[PW6B95-D3(BJ)//ωB97X-D3(BJ)] entrance-channel complex of the protolysis TiBr4(g) + (CH3)2NNH2(g) → Ti(CH3N(CH3)NH)Br3(g) + HBr(g), singlet (remark: not checked against measurements): relative enthalpy at 298 K (vs. separated reactants) = -66.3 kJ mol⁻¹